Crystal	Space group	Case	Functional	Remark	Result
orthorhombic Sc2Ni2Ge3	#63	biaxial ε_∥ = -0.5%, (001) plane	PBEsol	-	density of states N(E) averaged over approximately E_F ± 0.4 eV 0.455 states/eV per atom; strain energy 0.598 meV per atom; average of the two in-plane principal stresses (tension taken as positive) -1.211 GPa
orthorhombic Co4SiGe	#26	-	WC	-	density of states N(E) averaged over approximately E_F ± 0.4 eV 1.059 states/eV per atom; degree of spin polarisation around E_F -6.57 %; largest single-site spin moment (m_max) 0.385 μB
tetragonal TiAu4	#87	biaxial ε_∥ = -1%, (001) plane	PET-MAD-S 1.6 (machine-learned potential)	-	average volume per atom 17.0 Å^3/atom
tetragonal Ba4CdO5	#87	-	PBEsol	-	lowest optical phonon frequency at Γ (imaginary shown as negative) -152.6 cm^-1; one-third of the trace of the high-frequency dielectric tensor 4.723; direction-averaged n(0) 2.173; birefringence (n_e − n_o) -0.018
TaMoS2Se2	-	sheet	r²SCAN	-	density of states N(E) averaged over approximately E_F ± 0.2 eV 0.450 states/eV per atom
monoclinic Fe2Pd2Ni5	#12	biaxial ε_∥ = +1.5%, (010) plane	PBEsol	-	lattice parameter a 10.92 Å; b 3.500 Å; lattice parameter c 5.827 Å; mass density 9.704 g cm⁻³; average nearest-neighbor distance ⟨d_NN⟩ 2.471 Å; shortest Fe nearest-neighbour distance 2.426 Å
rhombohedral ScVB2O6	#148	-	r²SCAN	-	average volume per atom 9.5 Å^3/atom
Mg7Tl	P-6m2	-	MACE-MPA-0 (machine-learned potential)	-	incompressibility 35 GPa
trigonal PdAgB2F8	#164	-	SevenNet-l3i5 (machine-learned potential)	-	average volume per atom 15.0 Å^3/atom
monoclinic Ti4CoNiAl5	#6	under biaxial strain of -3% in the (010) plane, other dimensions fixed	CHGNet 0.3.0 (machine-learned potential)	-	strain energy 24.65 meV per atom; average of the two in-plane principal stresses (tension taken as positive) -8.944 GPa
cubic PbZrSe3	#221	-	HSE06	-	average volume per atom 28.0 Å^3/atom
cubic ScIrCoSi	#216	-	r²SCAN	-	elastic tensor component C12 147.0 GPa; elastic tensor component C44 84.87 GPa; largest single-site spin moment (m_max) 1.255 μB; Poisson's ratio (Voigt–Reuss–Hill average) 0.322; longitudinal sound velocity v_l (polycrystalline) 5.502 km s⁻¹; shear sound speed (polycrystalline) 2.818 km s⁻¹
orthorhombic NiAg	#51	ferromagnetically ordered	r²SCAN	-	magnetization M 0.24 μB/atom
HfTi2Cr2N5	R-3m	-	r²SCAN	not the ground state	mass density 7.673 g cm⁻³; average nearest-neighbor distance ⟨d_NN⟩ 2.109 Å; lattice parameter a 3.046 Å; lattice parameter c 36.21 Å; average distance from the Cr site to its 6 nearest neighbors 2.099 Å
L12 Pd3Sn	-	-	r²SCAN	-	longitudinal sound velocity v_l (polycrystalline) 4.711 km s⁻¹; shear sound speed (polycrystalline) 2.347 km s⁻¹; Debye temperature Θ_D from the average sound velocity 310.5 K
trigonal Cu2SnBi	#156	-	optB88-vdW	doubtful: it includes the strain energy of another functional's geometry	ΔH_f 0.17 eV per atom
tetragonal NaCu2VS4	#111	-	HSE06	doubtful	harmonic mean of the directional hole effective masses 0.758 m_0
tetragonal WRuCu	#107	-	r²SCAN	-	average volume per atom 13.8 Å^3/atom
FeSi-type chromium monogermanide	-	uniaxial strain ε = +0.75% along [111]	rev-vdW-DF2	-	magnetization M 0.36 μB/atom
Cu3AuPd6	C2	-	SevenNet-l3i5 (machine-learned potential)	-	G_Hill 39.78 GPa; VRH Young's modulus 109.8 GPa; Poisson's ratio (Voigt–Reuss–Hill average) 0.380; longitudinal sound velocity v_l (polycrystalline) 4.216 km s⁻¹; shear sound speed (polycrystalline) 1.857 km s⁻¹; Debye temperature Θ_D from the average sound velocity 254.3 K
rhombohedral Lu4ZrSn3O14	#166	-	MACE-MPA-0 (machine-learned potential)	-	average volume per atom 12.7 Å^3/atom
monoclinic Cs2CaMn2Te4	#12	biaxial ε_∥ = +2.4%, (010) plane	r²SCAN	-	largest single-site spin moment (m_max) 4.322 μB; strain energy 4.993 meV per atom; average of the two in-plane principal stresses (tension taken as positive) 0.903 GPa
triclinic C4H5N3O5	#2	-	DSH	-	computed minimum direct energy gap 5.606 eV
hexagonal Ti4GaC2Se	#187	-	MACE-MPA-0 (machine-learned potential)	-	ΔH_f -0.92 eV per atom